{"compound": "bare monoclinic ZrO2(-111)", "system": "ordered monolayer of the thiol C7H8S (R-SH → RS* + H*, R = benzyl, H* on a surface anion), 2.25 molecules per nm², 1 per cell", "method": "rev-vdW-DF2", "remark": "this kind of calculation missed its lab check", "monolayer thickness (from the uncoated surface's top atom to the molecules', not counting H) [Å]": 3.6}
{"compound": "a single Ta adatom on Ir(111) under 3% of biaxial tension", "method": "transition-state theory on PBEsol with r2SCAN+rVV10's prefactor", "remark": "not checked against measurements", "rate per path of hopping in the easiest direction (25 °C) [s⁻¹]": 210, "rate per path of hopping in the easiest direction (100 °C) [s⁻¹]": 23000, "rate per path of hopping in the easiest direction (250 °C) [s⁻¹]": 4.6e+06, "rate per path of hopping in the easiest direction (400 °C) [s⁻¹]": 8.7e+07}
{"compound": "β-Si3N4(0001) with 6.0 NH2 and 6.0 NH per nm²", "system": "reaction N-SiH2(NHtBu)* + H → N-SiH2* + tBuNH2 (ligand's removal by a hydrogen atom; following N-H* + SiH2(NHtBu)2 → N-SiH2(NHtBu)* + tBuNH2; the grafted Si is bonded to one NH of the surface), 1.50 nm² cell", "method": "r2SCAN+rVV10", "zero-point correction to the reaction energy (from the separated reactants to the separated products) [eV]": 0.23}
{"compound": "solid Ca(C12H26O6)(hfac)2 (C12H26O6 has SMILES COCCOCCOCCOCCOCCOC)", "system": "hypothetical molecular crystal isostructural with its barium counterpart, space group C2/c, 4 formula units per primitive cell", "method": "rev-vdW-DF2", "density [g/cm³]": 1.640, "lattice constant along the unique axis [Å]": 14.256}
{"compound": "the aqueous oxidation of the Si-Si bond of SiH-Si under the dimer of a nine-atom cage cut from Si(100) and capped with H (a cluster model of silicon) by peracetic acid", "system": "3 further explicit waters, etchant at 1 mol/L, multistep oxidation", "method": "r2SCAN-D4/SMD//B3LYP-D4", "remark": "this method missed its lab check; no saddle was found, so a constrained structure stands in for it", "Gibbs energy of the first transition state relative to the separated reactants (Si-O forms, 25 °C) [kJ/mol]": 75.6}
{"compound": "α-cristobalite SiO2(101) terminated by 4.9 non-geminal single silanol groups per nm²", "system": "reaction O-VO(OiPr)2* + H2O → O-V(OH)2(OiPr)2* (addition across a double bond; following O-H* + VO(OiPr)3 → O-VO(OiPr)2* + iPrOH; the grafted V is bonded to one O of the surface), 1.63 nm² slab cell", "method": "transition-state theory on RPBE//r2SCAN+rVV10", "remark": "not checked against measurements; a higher saddle may lie on the way", "log10 of the rate of crossing the barrier in s⁻¹ (from the gas at 1 Torr, per free site, 100 °C)": -11.6, "log10 of the rate of crossing the barrier in s⁻¹ (from the gas at 1 Torr, per free site, 200 °C)": -9.0, "log10 of the rate of crossing the barrier in s⁻¹ (from the gas at 1 Torr, per free site, 300 °C)": -7.2, "log10 of the rate of crossing the barrier in s⁻¹ (from the gas at 1 Torr, per free site, 400 °C)": -6.0, "log10 of the rate constant of crossing the barrier in s⁻¹ (from the adsorbed state, 100 °C)": -5.1, "log10 of the rate constant of crossing the barrier in s⁻¹ (from the adsorbed state, 200 °C)": -1.6}
{"compound": "sphalerite-type AlN with Sr and Ge occupying 4.17% and 4.17% of the cation sublattice, respectively", "system": "zero pressure, one Al44Sr2Ge2N48 SQS", "method": "LDA", "remark": "not checked against measurements", "lattice constant a [Å]": 4.390}
{"compound": "reaction RhCp(CO)2* → Rh(cyclo[CCHCHCHCH])(CO)2* + H* on Rh(211) precovered with 7.3 CO per nm²", "system": "simulation cell of 1.78 nm² in the surface plane", "method": "harmonic transition-state theory on rev-vdW-DF2", "remark": "this method missed its lab check on clean surfaces' barriers; the barrier may be too high, as the path starts above the reactants' lowest state; may be too fast, as any rise to the separated fragments isn't counted", "log10 of the forward rate constant in s⁻¹ (200 °C)": 3.3, "log10 of the forward rate constant in s⁻¹ (300 °C)": 5.1, "log10 of the forward rate constant in s⁻¹ (400 °C)": 6.4, "log10 of the reaction probability per collision from the gas (300 °C, if the layer doesn't block it)": 0.0}
{"compound": "TS for inward diffusion of B at Ru(10-10)", "system": "boron coverage 1.4 nm⁻², connecting the most favorable sites at most 2.15 Å and 2.15–4.3 Å beneath the surface", "method": "rev-vdW-DF2", "vibrational frequency of B in the fixed host (lower of two modes across the path) [cm⁻¹]": 493, "vibrational frequency of B in the fixed host (higher of two modes across the path) [cm⁻¹]": 997}
{"compound": "MgO", "system": "Sn_Mg center, charge state q = 0", "method": "r2SCAN + T-matrix", "remark": "not checked against measurements", "lowest resonant phonon-scattering frequency (sharp or broad, from the scattering phase shifts) [THz]": 3.8}
{"compound": "TiSi2", "space_group": "Cmcm", "system": "free-standing 0.78 nm diameter [100] nanowire, 12 atoms per repeat, as Ti4Si8, 300 K, current along the wire", "method": "RPBE on rescaled r2SCAN geometries", "remark": "not checked against measurements", "ballistic conductance (Fermi level shifted by -0.2 eV) [G₀]": 2.43, "ballistic conductance (Fermi level shifted by -0.1 eV) [G₀]": 2.94, "ballistic conductance (Fermi level shifted by +0.1 eV) [G₀]": 3.14, "ballistic conductance (Fermi level shifted by +0.2 eV) [G₀]": 3.62}
{"compound": "solid Hf2(C8H20N2Si)4 (C8H20N2Si has SMILES CC(C)[N-][Si](C)(C)[N-]C(C)C)", "system": "molecular crystal, space group P21/c, 4 formula units per primitive cell, hypothetical packing copied from the Zr analogue", "method": "rev-vdW-DF2", "density [g/cm³]": 1.593, "lattice constant along the unique axis [Å]": 46.375}
{"compound": "decomposition of *SiH3SiH to *SiH3 and *SiH over ScSi(010) terminated by both Sc and Si (lattice constants c < a < b)", "method": "rev-vdW-DF2", "remark": "not checked against measurements", "reaction energy (each species adsorbed separately) [eV]": -0.36}
{"compound": "amorphous Al2O3 with 7.2 OH per nm²", "system": "C atom (in a molecule with no bond to the surface; bonded to H, 2 C and Pt; one of 4 alike) of intact adsorbed Pt(MeCp)Me3, coverage 0.90 per nm²", "method": "r2SCAN ΔSCF on r2SCAN+rVV10 geometries", "remark": "its lab check passed, but had no case like this; one small patch, and a learned potential made the glass; the surface is metastable, as it has a lower form", "core-level C 1s binding energy (from the vacuum level of the adsorbate-free surface, calibrated to one measured line) [eV]": 289.33}
{"compound": "Ta2C", "space_group": "P-3m1", "system": "F_i migration, (001) in-plane, fastest direction overall, F2 gas at 1 bar, extrapolated from infinite dilution assuming no compound forms", "method": "r2SCAN + harmonic transition-state theory", "remark": "not checked against measurements; one saddle of the network is mostly a move of host atoms, with an assumed prefactor; beyond the dilute limit, so only a formal value", "log10 of the permeability in atoms/(m s) (100 °C)": 6.2, "log10 of the permeability in atoms/(m s) (400 °C)": 11.3, "log10 of the permeability in atoms/(m s) (800 °C)": 13.7}
{"compound": "diamond (C)", "system": "nearest-neighbor Mg_C–Ge_C pair, charge +1, spin 1/2, about Cs symmetry, nucleus: Ge with 4 C at 1.85 to 2.35 Å and 1 Mg at 2.25 Å, part of the defect, 2.45 Å from the atom with the most spin", "method": "DD-PBE0 on HSE06 geometries", "remark": "the isotropic part lacks core polarization", "isotropic ⁷³Ge hyperfine coupling a [MHz]": 19.3, "axial ⁷³Ge hyperfine coupling b (A∥ = a + 2b) [MHz]": 1.01}
{"compound": "monoclinic HfO2", "system": "Cu_Hf center, defect charge -2, spin moment 1 μB, off-site Cu configuration, n_def = 1×10²⁰ cm⁻³, scattering by free carriers excluded", "method": "HSE06 (partly with r2SCAN force constants) + T-matrix and Boltzmann transport", "remark": "the same calculation in r2SCAN missed its lab check on dopants that give free carriers; the defect's scattering is probably a little low; leaves out scattering by the defect's spin or reorientation; the host's anharmonic force constants fit less well than usual", "mean phonon-defect scattering rate from the force-constant change alone (1.5 THz) [ns⁻¹]": 11, "mean phonon-defect scattering rate from the force-constant change alone (2 THz) [ns⁻¹]": 69, "mean phonon-defect scattering rate from the force-constant change alone (3 THz) [ns⁻¹]": 68, "mean phonon-defect scattering rate from the force-constant change alone (4 THz) [ns⁻¹]": 72, "mean phonon-defect scattering rate from the force-constant change alone (6 THz) [ns⁻¹]": 94, "mean phonon-defect scattering rate from the force-constant change alone (8 THz) [ns⁻¹]": 95}
{"compound": "bare WC(0001), ending in W", "system": "ordered monolayer of the phosphonic acid C8H19O3P (R-PO(OH)2 → RPO3H* + ½ H2, R = octyl), 4.55 × 10¹⁴ molecules/cm², 1 per cell", "method": "r2SCAN+rVV10 on rev-vdW-DF2 geometries", "remark": "this kind of calculation missed its lab check; such changes were mostly too negative", "change in work function on coating [eV]": -3.06}
{"compound": "gas-phase protolysis Sc(Me-amd)Cp2 + HCOOH → Sc(Me-amd)(HCOO)Cp + CpH", "system": "Me-amd: N,N'-dimethylacetamidinate", "method": "r2SCAN-D4//ωB97X-D3(BJ)", "remark": "the same calculation in ωB97M-V missed its lab check on activation energies", "activation enthalpy at 298 K (from separated reactants, singlet path) [kJ/mol]": -0.9}
{"compound": "ZnSe", "system": "H_i center, total magnetization (μB): 0 for q = +1, 1 for q = 0", "method": "HISS", "remark": "a lower electronic state was found; one charge is never the lowest (negative U); one vibration describes it poorly; such barriers missed their lab check, and real ones can be far lower", "classical capture barrier from the configuration-coordinate curves (electron capture at charge +1) [eV]": 0.34, "classical capture barrier from the configuration-coordinate curves (hole capture at charge 0) [eV]": 0.17}
{"compound": "Si3H8 adsorbed on Si-terminated Mo3Si(110) precovered with 8.9 Si per nm²", "system": "1.35 nm² cell", "method": "rev-vdW-DF2", "remark": "this method missed its lab check on clean surfaces; it may split as it lands; it binds differently on the clean surface", "change in adsorption energy from the clean surface (positive if weaker) [eV]": 1.57}
{"compound": "P-for-W substitution in amorphous W36Si14N50", "system": "averaged over sites", "method": "r2SCAN", "remark": "not checked against measurements; a learned potential made the glass; the glass settled further at some sites", "substitution energy (against bulk P and bulk W) [eV]": 0.59}
{"compound": "P42/nmc tetragonal ZrO2, Ho on 18.8% of cation sites, compensating O vacancies on 4.69% of O sites", "system": "zero pressure, one Zr26Ho6O61 SQS", "method": "PBEsol", "remark": "not checked against measurements; nearer to cubic than to tetragonal", "shortest edge of the pseudocubic cell [Å]": 5.125, "middle edge of the pseudocubic cell [Å]": 5.129, "longest edge of the pseudocubic cell [Å]": 5.131}
{"compound": "AlN", "system": "nearest-neighbor N_i–S_N pair, charge 0, Cs symmetry, local vibrational mode: the highest of 2, shared by the defect's S and N", "method": "r2SCAN", "remark": "may lie within the host's longitudinal optical band", "isotope shift of the harmonic wavenumber (¹⁵N in place of ¹⁴N at the defect's N) [cm-1]": -18.4, "isotope shift of the harmonic wavenumber (³⁴S in place of ³²S at the defect's S) [cm-1]": -6.7}